Simulation summary

(Ga + Mo)-doped rutile TiO2 (16-f.u. cell, Ti sites substituted with 2 Ga and 1 Mo), most stable of the configurations tested, unstressed, monoclinic Cm, axes as in ideal rutile with a ≤ b
functional: r2SCAN+rVV10
remark: not checked against measurements; functionals disagree on whether it's polar; the cell is polar, so this may be a frozen ferroelectric's response; undoped rutile TiO2 comes out much too soft; includes local shifts around the defects
ionic polarization from formal charges: 5.7 μC/cm²

Zr-doped PbTiO3 perovskite (1 Zr replacing Ti per 8 f.u.), P4mm, cell relaxed at zero pressure, pseudocubic frame with a ≤ b ≤ c
functional: DFT-LDA
remark: not checked against measurements; functionals give different forms of the perovskite cell; the cell is polar, so this may be a frozen ferroelectric's response; includes local shifts around the defects
ionic polarization from formal charges: 53.1 μC/cm²

perovskite BaZrO3 with 2 N for O and 1 O vacancy in 8 formula units, lowest arrangement found, stress-free, space group Pm, pseudocubic axes a ≤ b ≤ c
functional: DFT (PBEsol)
remark: not checked against measurements; functionals disagree on whether it's polar; the cell is polar, so this may be a frozen ferroelectric's response; its symmetry isn't settled; includes local shifts around the defects
ionic polarization from formal charges: 2.2 μC/cm²

Pb-doped SrTiO3 perovskite (1 Pb replacing Sr per 8 f.u.), stress-free, space group R3, pseudocubic axes a ≤ b ≤ c
functional: r2SCAN+rVV10
remark: not checked against measurements; the cell is polar, so this may be a frozen ferroelectric's response; omits the quantum motion that keeps real SrTiO3 non-polar; includes local shifts around the defects
ionic polarization from formal charges: 14.7 μC/cm²

perovskite BaZrO3 with 1 Bi for Ba and 1 Li for Ba in 8 formula units, lowest arrangement found, stress-free, space group P4mm, pseudocubic axes a ≤ b ≤ c
functional: DFT-LDA
remark: not checked against measurements; the cell is polar, so this may be a frozen ferroelectric's response; includes local shifts around the defects
ionic polarization from formal charges: 22.6 μC/cm²

perovskite BaTiO3/BaZrO3 (110) superlattice, 3 and 1 cation planes in turn, stress-free, space group Pmm2, pseudocubic axes a ≤ b
functional: r2SCAN+rVV10
remark: not checked against measurements; the cell is polar, so this may be a frozen ferroelectric's response
ionic polarization from formal charges: 20.4 μC/cm²

SrTiO3-based perovskite alloy with 1 Ba on the Sr sublattice and 1 Zr on the Ti sublattice per 8 formula units, one quasi-random cell, stress-free, space group R3, pseudocubic axes a ≤ b ≤ c
functional: DFT (PBEsol)
remark: not checked against measurements; the cell is polar, so this may be a frozen ferroelectric's response; omits the quantum motion that keeps real SrTiO3 non-polar; includes local shifts around the defects
ionic polarization from formal charges: 18.7 μC/cm²

anatase TiO2 co-doped with 1 La substituting for Ti and 1 interstitial Li per 16 formula units, most stable of the configurations tested, unstressed, P1 space group, axes in the ideal anatase setting with a ≤ b
functional: DFT-LDA
remark: not checked against measurements; the cell is polar, so this may be a frozen ferroelectric's response; includes local shifts around the defects
ionic polarization from formal charges: 3.3 μC/cm²

Zr-doped PbTiO3 perovskite (2 Zr replacing Ti per 8 f.u.), 1 SQS cell, unstressed, sp. gr. P4mm, apc ≤ bpc ≤ cpc
functional: r2SCAN+rVV10
remark: not checked against measurements; functionals give different forms of the perovskite cell; the cell is polar, so this may be a frozen ferroelectric's response; includes local shifts around the defects
ionic polarization from formal charges: 61.1 μC/cm²

perovskite SrTiO3/SrZrO3 (110) superlattice, 3/1 stacking of cation planes, fully relaxed cell, P21 symmetry, pseudocubic setting a ≤ b
functional: r2SCAN+rVV10
remark: not checked against measurements; the cell is polar, so this may be a frozen ferroelectric's response; omits the quantum motion that keeps real SrTiO3 non-polar
ionic polarization from formal charges: 15.4 μC/cm²

anatase-phase TiO2 in which 1 Y and 1 V replace Ti atoms in a cell of 16 formula units, most stable of the configurations tested, unstressed, P1 space group, axes in the ideal anatase setting with a ≤ b
functional: DFT-LDA
remark: not checked against measurements; the cell is polar, so this may be a frozen ferroelectric's response; includes local shifts around the defects
ionic polarization from formal charges: 6.5 μC/cm²

CaTiO3-based perovskite alloy with 4 La on the Ca sublattice and 4 Sc on the Ti sublattice per 8 formula units, one SQS realization, zero-stress geometry, s.g. P1, a ≤ b ≤ c in pseudocubic notation
functional: DFT-LDA
remark: not checked against measurements; the perovskite cell's tilts and polarity may come from its cation order; the cell is polar, so this may be a frozen ferroelectric's response; includes local shifts around the defects
ionic polarization from formal charges: 3.7 μC/cm²

(La, Na) co-doped Ruddlesden-Popper Sr4Ti3O10 (2 La and 2 Na on Sr sites per 2 formula units), lowest arrangement found, stress-free, space group Pc, the ideal Ruddlesden-Popper cell's axes a ≤ b
functional: DFT-LDA
remark: not checked against measurements; the Ruddlesden-Popper cell can't hold tilts that may lower it; the cell is polar, so this may be a frozen ferroelectric's response; its symmetry isn't settled; includes local shifts around the defects
ionic polarization from formal charges: 4.7 μC/cm²

anatase-phase TiO2 with vanadium substituting for 4 of the titanium atoms and 1 titanium vacancy in 16 formula units, most stable of the configurations tested, unstressed, C2 space group, axes in the ideal anatase setting with a ≤ b
functional: DFT (PBEsol)
remark: not checked against measurements; the cell is polar, so this may be a frozen ferroelectric's response; includes local shifts around the defects
ionic polarization from formal charges: 10.6 μC/cm²

perovskite BaTiO3/BaZrO3 (111) superlattice, space group R-3m, 2 then 2 cation planes repeated, stress-free, pseudocubic axes c ≥ b ≥ a
functional: DFT-LDA
remark: not checked against measurements; functionals disagree on whether it's polar
ionic polarization from formal charges: 0.0 μC/cm²

SrZrO3 perovskite (1 Sr_Zr + 1 O vacancy per 8 f.u.), most stable configuration found, fully relaxed, P1 symmetry, pseudocubic a ≤ b ≤ c
functional: DFT (PBEsol)
remark: not checked against measurements; the cell is polar, so this may be a frozen ferroelectric's response; includes local shifts around the defects
ionic polarization from formal charges: 12.6 μC/cm²

perovskite SrZrO3 with 1 Bi for Sr and 1 K for Sr in 8 formula units, lowest arrangement found, stress-free, space group P1, pseudocubic axes a ≤ b ≤ c
functional: DFT (PBEsol)
remark: not checked against measurements; functionals give different space groups; the cell is polar, so this may be a frozen ferroelectric's response; includes local shifts around the defects
ionic polarization from formal charges: 7.9 μC/cm²

rutile TiO2/ZrO2 (101) superlattice, 1 cation layers alternating with 3, unstressed Pc phase, parent rutile axes
functional: DFT-LDA
remark: not checked against measurements; the cell is polar, so this may be a frozen ferroelectric's response; undoped rutile TiO2 comes out much too soft
ionic polarization from formal charges: 7.6 μC/cm²

perovskite SrTiO3/SrHfO3 (110) superlattice, 2 then 2 cation planes, unstressed, s.g. Pc, a ≤ b in pseudocubic axes
functional: DFT (PBEsol)
remark: not checked against measurements; the cell is polar, so this may be a frozen ferroelectric's response; omits the quantum motion that keeps real SrTiO3 non-polar
ionic polarization from formal charges: 12.5 μC/cm²

CaTiO3 perovskite with 2 Bi on Ca sites and 1 calcium vacancy per 8 f.u., unstressed, most stable arrangement identified, Pm space group, pseudo-cubic notation with a ≤ b ≤ c
functional: DFT (PBEsol)
remark: not checked against measurements; the perovskite cell's tilts and polarity may come from its cation order; the cell is polar, so this may be a frozen ferroelectric's response; includes local shifts around the defects
ionic polarization from formal charges: 18.2 μC/cm²

8-formula-unit perovskite BaTiO3 cell containing 1 Al and 1 Nb in place of Ti atoms, lowest-energy configuration found, zero stress, space group Cm, pseudocubic axes with a ≤ b ≤ c
functional: r2SCAN+rVV10
remark: not checked against measurements; the cell is polar, so this may be a frozen ferroelectric's response; includes local shifts around the defects
ionic polarization from formal charges: 14.5 μC/cm²

8-formula-unit perovskite BaTiO3 cell containing 1 Zn and 2 Nb in place of Ti atoms, lowest-energy configuration found, zero stress, space group Cm, pseudocubic axes with a ≤ b ≤ c
functional: DFT-LDA
remark: not checked against measurements; the cell is polar, so this may be a frozen ferroelectric's response; includes local shifts around the defects
ionic polarization from formal charges: 12.7 μC/cm²